Computed values

1. Sc5Sb4Te (I4/m): PET-OMat-S (machine-learned potential) incompressibility 65 GPa